r2SCAN+SOC run on ScYPt2 [P4/mmm, no. 123] finished: density of states within about 0.2 eV of the Fermi level = 0.557 states/eV per atom, mean Fermi velocity = 6.558 10⁵ m/s
PBEsol run on AlGaV2O8 [C2/m, no. 12] finished: formation energy = -2.4 eV/atom
PBEsol run on Cu3P (tricopper phosphide) [Pm-3m, no. 221] finished: lowest optical phonon at the zone centre (negative if imaginary) = -118.7 cm⁻¹
WC run on Pt2Cu3Ni3 [Fmmm, no. 69] finished: density of states within about 0.4 eV of the Fermi level = 1.402 states/eV per atom, largest spin moment on one atom = 0.000 μB
PET-OMat-S (machine-learned potential) run on Zr3Co4Ge4 [Immm], -1.6% biaxial strain in the (001) plane finished: volume = 15 Å³/atom
PBEsol run on ordered Sr0.5Ca1.5Li [P4mm, no. 99], on the lattice of SrCa3Zn2 finished: density of states within about 0.2 eV of the Fermi level = 1.038 states/eV per atom, Drude plasma energy (mean over directions) = 3.572 eV, Drude plasma energy (in the basal plane) = 3.529 eV, Drude plasma energy (along c) = 3.657 eV, resistivity times mean free path, ρλ (mean over directions) = 17.62 10⁻¹⁶ Ω m², resistivity times mean free path, ρλ (in the basal plane) = 17.99 10⁻¹⁶ Ω m²
PBEsol run on Ti4C2PSe [P-6m2, no. 187] (remark: without LO-TO splitting) finished: highest zone-center phonon = 597 cm-1
r2SCAN run on NbRuNiAl [I-4m2, no. 119], at 6 GPa finished: lowest optical phonon at the zone centre (negative if imaginary) = 159.3 cm⁻¹
r2SCAN run on hcp elemental lead [P63/mmc, no. 194], started as C2/m finished: bulk modulus = 45 GPa [experimental value: bulk modulus 46.63 GPa (hcp, high-pressure phase, extrapolated to zero pressure, diamond anvil XRD)]
HSE06 run on Cu3Ge (tricopper germanide) [I4/mmm, no. 139] (remark: doubtful: it includes the strain energy of another functional's geometry) finished: formation energy = 0.0 eV/atom
AK13 run on ThOsH6 [R-3m, no. 166], at 4 GPa finished: mean electronic relative permittivity = 7.790, long-wavelength refractive index (mean over directions) = 2.791, birefringence (extraordinary less ordinary index) = 0.090
HSE06 run on Mg6TiO8 [Fm-3m, no. 225], -1.5% uniaxial strain along [001] (remark: without LO-TO splitting) finished: highest zone-center phonon = 688 cm-1